DFT results

- ZrNbCSi in P-3m1: PET-MAD-S 1.6 (machine-learned potential) elastic stiffness coefficient c44 151.5 GPa, Poisson's ratio from the Hill-averaged bulk and shear moduli 0.265, polycrystalline P-wave velocity 6.914 km/s, vt (polycrystal) 3.909 km/s, Debye temperature ΘD from the average sound velocity 524.9 K
- Hg2LiS4Tl in I-42m, No. 121: PET-MAD-S 1.6 (machine-learned potential) elastic stiffness coefficient c44 23.01 GPa, Poisson's ratio from the Hill-averaged bulk and shear moduli 0.351, polycrystalline P-wave velocity 3.199 km/s, vt (polycrystal) 1.533 km/s, Debye temperature ΘD from the average sound velocity 175.5 K